* MoSi2 (I4/mmm, tetragonal), C11b phase, under uniaxial tensile stress along [001]: DFT-r2SCAN (remark: past the first instability in r2SCAN) minimum Mo–Si distance at maximum stress among atoms that are neighbors in the unstrained crystal 2.62 Å, maximum Mo–Si bond length at peak stress (bonds as defined in the unstrained crystal) 3.18 Å, shortest interatomic distance d(Si–Si) at the highest stress for pairs that were neighbours before straining 2.82 Å, maximum Si-Si distance at maximum stress among pairs that are neighbors at zero strain 2.83 Å